{"formula": "Y3Pd4Ge4", "sg": "Immm", "xc": "DFT-r2SCAN", "Im ε_inter at ħω = 3 eV": 8.5, "Im ε_inter at ħω = 5 eV": 7.8}
{"formula": "SrLaPt2Ga2", "sg": "P-3m1", "xc": "DFT-r2SCAN", "Im ε_inter at ħω = 3 eV": 6.5, "Im ε_inter at ħω = 5 eV": 4.7}
{"formula": "Nb3Sb", "sg": "Pm-3n", "xc": "DFT-r2SCAN", "Im ε_inter at ħω = 0.5 eV": 92, "Im ε_inter at ħω = 0.75 eV": 57, "Im ε_inter at ħω = 1 eV": 42, "Im ε_inter at ħω = 1.25 eV": 39, "Im ε_inter at ħω = 1.5 eV": 40, "Im ε_inter at ħω = 2 eV": 27}
{"formula": "Sc3HfCu2", "sg": "P4mm", "xc": "DFT-r2SCAN", "Im ε_inter at ħω = 0.5 eV": 68, "Im ε_inter at ħω = 0.75 eV": 46, "Im ε_inter at ħω = 1 eV": 37, "Im ε_inter at ħω = 1.25 eV": 23, "Im ε_inter at ħω = 1.5 eV": 17, "Im ε_inter at ħω = 2 eV": 16}
{"formula": "CaRh2B2N", "sg": "I4/mmm", "xc": "DFT-r2SCAN", "Im ε_inter at ħω = 3 eV": 11, "Im ε_inter at ħω = 5 eV": 5.7}
{"formula": "Y2Sc3S7", "sg": "C2/m", "xc": "DFT-r2SCAN", "Im ε_inter at ħω = 0.5 eV": 1.8, "Im ε_inter at ħω = 0.75 eV": 2.5, "Im ε_inter at ħω = 1 eV": 4.4, "Im ε_inter at ħω = 1.25 eV": 4.5, "Im ε_inter at ħω = 1.5 eV": 3.1, "Im ε_inter at ħω = 2 eV": 0.56}
{"formula": "BaCu2Al3", "sg": "Cmcm", "xc": "DFT-r2SCAN", "Im ε_inter at ħω = 3 eV": 18, "Im ε_inter at ħω = 5 eV": 5.7}
{"formula": "Ni2AuZn4", "sg": "I4/mmm", "xc": "DFT-r2SCAN", "Im ε_inter at ħω = 3 eV": 13, "Im ε_inter at ħω = 5 eV": 4.9}
{"formula": "NiPt3B2", "sg": "C2/m", "xc": "DFT-r2SCAN", "Im ε_inter at ħω = 0.5 eV": 54, "Im ε_inter at ħω = 0.75 eV": 26, "Im ε_inter at ħω = 1 eV": 23, "Im ε_inter at ħω = 1.25 eV": 24, "Im ε_inter at ħω = 1.5 eV": 23, "Im ε_inter at ħω = 2 eV": 16}
{"formula": "Sc4BBr5", "sg": "C2/m", "xc": "DFT-r2SCAN", "Im ε_inter at ħω = 0.5 eV": 5.1, "Im ε_inter at ħω = 0.75 eV": 0.40, "Im ε_inter at ħω = 1 eV": 0.60, "Im ε_inter at ħω = 1.25 eV": 0.77, "Im ε_inter at ħω = 1.5 eV": 3.0, "Im ε_inter at ħω = 2 eV": 5.6}
{"formula": "ThAu2", "sg": "P6/mmm", "xc": "DFT-r2SCAN", "Im ε_inter at ħω = 0.5 eV": 71, "Im ε_inter at ħω = 0.75 eV": 49, "Im ε_inter at ħω = 1 eV": 36, "Im ε_inter at ħω = 1.25 eV": 26, "Im ε_inter at ħω = 1.5 eV": 23, "Im ε_inter at ħω = 2 eV": 17}
{"formula": "YMoGe3", "sg": "P63/mmc", "xc": "DFT-r2SCAN", "Im ε_inter at ħω = 0.5 eV": 34, "Im ε_inter at ħω = 0.75 eV": 37, "Im ε_inter at ħω = 1 eV": 26, "Im ε_inter at ħω = 1.25 eV": 24, "Im ε_inter at ħω = 1.5 eV": 21, "Im ε_inter at ħω = 2 eV": 18}
{"formula": "Hf2Ir5Sn", "sg": "Pbam", "xc": "DFT-r2SCAN", "Im ε_inter at ħω = 0.5 eV": 24, "Im ε_inter at ħω = 0.75 eV": 23, "Im ε_inter at ħω = 1 eV": 23, "Im ε_inter at ħω = 1.25 eV": 29, "Im ε_inter at ħω = 1.5 eV": 28, "Im ε_inter at ħω = 2 eV": 24}
{"formula": "Cu3Co4O12", "sg": "Im-3", "xc": "r2SCAN+U", "Im ε_inter at ħω = 0.5 eV": 12, "Im ε_inter at ħω = 0.75 eV": 9.2, "Im ε_inter at ħω = 1 eV": 4.3, "Im ε_inter at ħω = 1.25 eV": 3.6, "Im ε_inter at ħω = 1.5 eV": 2.8, "Im ε_inter at ħω = 2 eV": 7.5}
{"formula": "SnSb2Te3", "sg": "P-3m1", "xc": "r2SCAN+rVV10", "Im ε_inter at ħω = 3 eV": 19, "Im ε_inter at ħω = 5 eV": 4.2}
{"formula": "Ba2Ru2Ga5", "sg": "P4/mmm", "xc": "DFT-r2SCAN", "Im ε_inter at ħω = 0.5 eV": 5.1, "Im ε_inter at ħω = 0.75 eV": 5.3, "Im ε_inter at ħω = 1 eV": 3.3, "Im ε_inter at ħω = 1.25 eV": 2.8, "Im ε_inter at ħω = 1.5 eV": 5.9, "Im ε_inter at ħω = 2 eV": 8.5}
{"formula": "LaCu3Al5", "sg": "Cmcm", "xc": "DFT-r2SCAN", "Im ε_inter at ħω = 3 eV": 17, "Im ε_inter at ħω = 5 eV": 6.3}
{"formula": "Ca2Pd5Au12", "sg": "R-3m", "xc": "DFT-r2SCAN", "Im ε_inter at ħω = 3 eV": 12, "Im ε_inter at ħω = 5 eV": 4.3}
{"formula": "Y6Bi5Se", "sg": "C2/m", "xc": "r2SCAN+rVV10", "Im ε_inter at ħω = 0.5 eV": 1.3, "Im ε_inter at ħω = 0.75 eV": 0.80, "Im ε_inter at ħω = 1 eV": 3.3, "Im ε_inter at ħω = 1.25 eV": 7.5, "Im ε_inter at ħω = 1.5 eV": 8.7, "Im ε_inter at ħω = 2 eV": 12}
{"formula": "Ti6Pb2O", "sg": "P-3m1", "xc": "DFT-r2SCAN", "Im ε_inter at ħω = 0.5 eV": 72, "Im ε_inter at ħω = 0.75 eV": 50, "Im ε_inter at ħω = 1 eV": 35, "Im ε_inter at ħω = 1.25 eV": 30, "Im ε_inter at ħω = 1.5 eV": 22, "Im ε_inter at ħω = 2 eV": 17}
{"formula": "HfPdPtAu", "sg": "I-4m2", "xc": "DFT-r2SCAN", "Im ε_inter at ħω = 0.5 eV": 0.10, "Im ε_inter at ħω = 0.75 eV": 1.5, "Im ε_inter at ħω = 1 eV": 6.1, "Im ε_inter at ħω = 1.25 eV": 8.3, "Im ε_inter at ħω = 1.5 eV": 13, "Im ε_inter at ħω = 2 eV": 28}
{"formula": "Ti2NiSi2", "sg": "C2/m", "xc": "DFT-r2SCAN", "Im ε_inter at ħω = 0.5 eV": 58, "Im ε_inter at ħω = 0.75 eV": 36, "Im ε_inter at ħω = 1 eV": 33, "Im ε_inter at ħω = 1.25 eV": 30, "Im ε_inter at ħω = 1.5 eV": 24, "Im ε_inter at ħω = 2 eV": 18}
{"formula": "Y2TiRuSi2", "sg": "P-4m2", "xc": "DFT-r2SCAN", "Im ε_inter at ħω = 0.5 eV": 45, "Im ε_inter at ħω = 0.75 eV": 32, "Im ε_inter at ħω = 1 eV": 25, "Im ε_inter at ħω = 1.25 eV": 25, "Im ε_inter at ħω = 1.5 eV": 24, "Im ε_inter at ħω = 2 eV": 17}
{"formula": "1T-NiTe2", "xc": "r2SCAN+rVV10", "Im ε_inter at ħω = 3 eV": 7.7, "Im ε_inter at ħω = 5 eV": 5.3}